Computed values

A (010)-oriented surface of Ag3FeF8 (silver iron fluoride) (P1) (F termination above AgF and, on the other side, F termination above F and 2 Ag) was studied in r2SCAN, where its average surface energy equals 0.33 J/m^2 and its mean tensile surface stress τ (in-plane average) equals 0.9 N/m.
The (100) surface of Co2Ir (Cm) (ending in half a plane of Ir over Co and Ir and, on the other side, ending in half a plane of Ir over Co) was studied in r2SCAN, where its average surface energy equals 2.57 J/m^2 and its mean tensile surface stress τ (in-plane average) equals 1.9 N/m.
Within r2SCAN, a (010)-oriented surface of Sr2GdO4 (strontium gadolinium oxide) (Pbam) (Sr termination above O and, on the other side, O termination above Gd) is found to have an average surface energy of 0.95 J/m^2 and a mean tensile surface stress τ (in-plane average) of 0.0 N/m.
Within r2SCAN, quadruple perovskite CaCu3Mn4O12(310) (Im-3) (O termination above 2 Mn (out of Cu2Mn2) and O and, on the other side, 2 Cu (out of Cu2Mn2) termination above 3 O) is found to have an average surface energy of 1.55 J/m^2 and a mean tensile surface stress τ (in-plane average) of 1.0 N/m.